Pb2SSe [#129], neutral selenium-on-lead antisite defect (next to 5 S and 1 Se), supercell of 32 atoms by rMS-RPBEl → theoretical gap between filled and empty levels 0.000 eV
CaMo2O4 [Imma], Cr substituting for Mo, 1 in 8 by LDA+U → theoretical gap between filled and empty levels 0.000 eV
Mg2CuTeO6 [#1], neutral vacancy on the magnesium sublattice (6-fold site), supercell of 30 atoms by PBEsol0 → theoretical gap between filled and empty levels 1.752 eV, largest spin moment on one atom 0.973 μB
Hf5S8Se2 [#156], substitutional phosphorus impurity at the sulfur site (site 6 of 8), substituted fraction x = 1/24 by r2SCAN meta-GGA → theoretical gap between filled and empty levels 0.000 eV